formula	space group	system	method	ballistic conductance per area (across the (001) plane) [×10¹⁵ S/m²]	ballistic conductance per area (across the (100) plane) [×10¹⁵ S/m²]	ballistic conductance per area (across the (110) plane) [×10¹⁵ S/m²]	ballistic conductance per area (across the (101) plane) [×10¹⁵ S/m²]	ballistic conductance per area (across the (111) plane) [×10¹⁵ S/m²]
ScNi4As2	P42/mnm	r2SCAN structure	r²SCAN	0.595	0.339	0.351	0.550	0.523